tetragonal LaPbAlTiO6 in P42/mmc, tetragonal by hybrid DFT (HSE06) (remark: doubtful: it includes the strain energy of another functional's geometry) => energy relative to the F-43m ordering 14.85 meV per atom
tetragonal ZrCoAs in P4/nmm, tetragonal by SevenNet-0 (machine-learned potential) => energy relative to the F-43m ordering 425.9 meV per atom
cubic PtCdPb in P-43m, cubic by SCAN (remark: doubtful) => energy relative to the F-43m ordering 41.16 meV per atom
tetragonal BaSrZrTiO6 in P42/mmc, tetragonal by rSCAN (remark: doubtful: it includes the strain energy of another functional's geometry) => energy relative to the F-43m ordering -2.195 meV per atom
BaSrHfZrO6 in P4/nmm by HSEsol (remark: doubtful: it includes the strain energy of another functional's geometry) => energy relative to the F-43m ordering 0.325 meV per atom
tetragonal BaSrHfSnO6 in P42/mmc, tetragonal by DFT (r2SCAN) (remark: doubtful: it includes the strain energy of another functional's geometry) => energy relative to the F-43m ordering 5.177 meV per atom
tetragonal LiAuSb in P4222, tetragonal by LDA (VWN) (remark: doubtful: it includes the strain energy of another functional's geometry) => energy relative to the F-43m ordering 105.0 meV per atom